Calculated properties

Task: estimate the DFT-LDA result for LaNbO₄ (space group P-4m2) (keeping the YNbO₄ lattice).
Answer: mh* (harmonic average over directions) 1.248 m_0